First-principles data

3C-SiC [F-43m], interstitial Cl, charge +1, no free-carrier scattering, 1e20 defects/cm³ | r2SCAN + T-matrix and Boltzmann transport (remark: this method missed its lab check on dopants that give free carriers; the defect's scattering is probably a little low) | mean phonon-defect scattering rate from the force-constant change alone (2 THz) 0.085 ns⁻¹ | mean phonon-defect scattering rate from the force-constant change alone (3 THz) 0.50 ns⁻¹ | mean phonon-defect scattering rate from the force-constant change alone (4 THz) 2.0 ns⁻¹ | mean phonon-defect scattering rate from the force-constant change alone (6 THz) 19 ns⁻¹ | mean phonon-defect scattering rate from the force-constant change alone (8 THz) 110 ns⁻¹ | mean phonon-defect scattering rate from the force-constant change alone (12 THz) 83 ns⁻¹
amorphous In-Ga-Zn oxide (In:Ga:Zn = 2:3:1), O atom (neighbours Ga at 1.88 Å (which has 4 O), Zn at 1.95 Å (4 O), Zn at 2.07 Å (4 O), Zn at 2.26 Å (5 O); H at 2.26 Å; 2.26 Å from the defect) at interstitial H (charge 0; as H on metal; nearest metals Zn at 1.8 Å, Ga at 2.6 Å, Ga at 2.7 Å, Ga at 2.9 Å and Zn at 3.1 Å) | LAK on r2SCAN geometries (remark: a learned potential made the glass; this form is never the stable one in HSE06) | isotropic ¹⁷O hyperfine coupling -60.0 MHz | principal ¹⁷O hyperfine value (smallest in size) -35.0 MHz | principal ¹⁷O hyperfine value (middle in size) -36.0 MHz | principal ¹⁷O hyperfine value (largest in size) -108 MHz
hydroxylated monoclinic ZrO2(-111), with 2.3 terminal OH, 2.3 bridging OH and 2.3 H2O per nm², reaction O-H* + Hf(NEtMe)4 → O-Hf(NEtMe)3* + HNEtMe (first ligand exchange), 1.33 nm² cell | rev-vdW-DF2//r2SCAN+rVV10 (remark: not checked against measurements) | reaction energy (from the separated reactants to the separated products) -1.44 eV | reaction energy (from the separated reactants to the separated products, at the best site found) -2.09 eV | reaction energy (from the separated reactants to the adsorbed products, before desorption) -1.83 eV | desorption energy of the gaseous product 0.39 eV
bare GaAs(110), neutral Sb atom on As's site, 1.35 nm² cell | r2SCAN+rVV10 | mean length of the Sb atom's bonds to the host (in the top atomic layer) 2.62 Å | mean length of the Sb atom's bonds to the host (in the second atomic layer) 2.59 Å | mean length of the Sb atom's bonds to the host (in the third atomic layer) 2.60 Å | mean length of the Sb atom's bonds to the host (in the fourth atomic layer) 2.58 Å | mean length of the Sb atom's bonds to the host (in the sixth atomic layer) 2.58 Å
rhombohedral Ca3Au4 [R-3, #148], r2SCAN structure | PBEsol + Boltzmann transport with a constant mean free path (remark: the same calculation in r2SCAN missed its lab check) | ordinary weak-field Hall coefficient at 295 K (negative if electron-like) (field along a) -1.91 ×10⁻¹⁰ m³/C | ordinary weak-field Hall coefficient at 295 K (negative if electron-like) (field along c) -4.55 ×10⁻¹⁰ m³/C | ordinary weak-field Hall coefficient at 295 K (negative if electron-like) (averaged over directions) -2.79 ×10⁻¹⁰ m³/C
the aqueous cleavage of the Ge-O bond of Ge(OGeH3)(OH)2-OGeH3 (a cluster model of GeO2) by F⁻, 3 further explicit waters, etchant at 1 mol/L, an alternative to the lowest path found, associative path | ωB97M-V/SMD//B3LYP-D4 (remark: this method missed its lab check) | Gibbs energy barrier at 25 °C (largest rise from the reactants or any minimum reached first) 74.0 kJ/mol
gaseous SiHI, name: iodosilylene | r2SCAN-D4//ωB97X-D3(BJ) | adiabatic ionization energy 8.54 eV
α-quartz SiO2 [P3221], vacancy of Si next to interstitial H, charge 0, spin 1/2, about C1 symmetry, nucleus: O with 1 O at 1.33 Å and 1 Si at 1.71 Å, part of the defect, 1.33 Å from the atom with the most spin | DD-PBE0 on HSE06 geometries | isotropic ¹⁷O hyperfine coupling a -33.5 MHz | axial ¹⁷O hyperfine coupling b (A∥ = a + 2b) -45.7 MHz | quadrupole coupling eQVzz/h of ¹⁷O -13.5 MHz | net spin on the atom (in its Voronoi cell) 0.226 electrons